With r²SCAN+rVV10, we obtain for monoclinic PtY6As2Te3 (space group C2/m) a nearest neighbours (Y–Pt) of 2.80 Å, a nearest neighbours (Y–As) of 2.85 Å and a nearest neighbours (Y–Te) of 3.10 Å.
Calculations on rhombohedral InRuNi2Sc4 (space group R-3m) with r2SCAN meta-GGA yield a nearest neighbours (Sc–Ru) of 2.64 Å, a nearest neighbours (Sc–Ni) of 2.70 Å and a nearest neighbours (Sc–In) of 2.91 Å.
With r2SCAN meta-GGA, we obtain for orthorhombic GaCu2 (space group Pnma) a nearest neighbours (Cu–Ga) of 2.54 Å.
With r2SCAN meta-GGA, we obtain for tetragonal Ga4Co3Mn (space group P4/mmm) a nearest neighbours (Co–Ga) of 2.46 Å and a nearest neighbours (Mn–Ga) of 2.63 Å.
Calculations on monoclinic NiZnAgF6 (space group C2/c) with r²SCAN+U yield a nearest neighbours (Zn–F) of 1.95 Å, a nearest neighbours (Ni–F) of 1.97 Å and a nearest neighbours (Ag–F) of 2.13 Å.
Calculations on cubic SrK6Cl8 (space group Fm-3m) with r²SCAN+rVV10 yield a nearest neighbours (Sr–Cl) of 2.87 Å and a nearest neighbours (K–Cl) of 3.12 Å.
Calculations on monoclinic Sn3Zr2Y4N3 (space group C2/c) with r2SCAN meta-GGA yield a nearest neighbours (Zr–N) of 2.27 Å, a nearest neighbours (Y–N) of 2.42 Å and a nearest neighbours (Sn–Sn) of 3.09 Å.
Calculations on orthorhombic In3Mg4 (space group Immm) with r2SCAN meta-GGA yield a nearest neighbours (Mg–In) of 3.10 Å and a nearest neighbours (Mg–Mg) of 3.15 Å.
Calculations on tetragonal CeNa6O5 (space group I4mm) with r2SCAN meta-GGA yield a nearest neighbours (Ce–O) of 2.22 Å and a nearest neighbours (Na–O) of 2.23 Å.
With r2SCAN meta-GGA, we obtain for LaMg2AuGa (space group I4mm) a nearest neighbours (Au–Ga) of 2.56 Å, a nearest neighbours (Mg–Au) of 2.74 Å and a nearest neighbours (La–Ga) of 3.33 Å.
With r2SCAN meta-GGA, we obtain for orthorhombic AlCrHf (space group Imma) a nearest neighbours (Cr–Cr) of 2.59 Å, a nearest neighbours (Cr–Al) of 2.62 Å and a nearest neighbours (Hf–Cr) of 3.04 Å.
With r²SCAN+rVV10, we obtain for Hg11Ga4As4Br16 (space group C2/m) a nearest neighbours (Ga–Br) of 2.30 Å, a nearest neighbours (Hg–As) of 2.47 Å and a nearest neighbours (Hg–Hg) of 2.59 Å.
With r2SCAN meta-GGA, we obtain for monoclinic Ir2Rh3 (space group P2_1/m) a nearest neighbours (Ir–Ir) of 2.68 Å, a nearest neighbours (Rh–Ir) of 2.68 Å and a nearest neighbours (Rh–Rh) of 2.68 Å.
With r2SCAN meta-GGA, we obtain for ScHf2B6 (space group P6/mmm) a nearest neighbours (B–B) of 1.81 Å, a nearest neighbours (Sc–B) of 2.51 Å and a nearest neighbours (Hf–B) of 2.52 Å.
With r²SCAN+rVV10, we obtain for Hg2SiTe4 (space group I-4) a nearest neighbours (Si–Te) of 2.53 Å and a nearest neighbours (Hg–Te) of 2.83 Å.
With r2SCAN meta-GGA, we obtain for orthorhombic AlCa4 (space group Ibam) a nearest neighbours (Ca–Al) of 3.20 Å.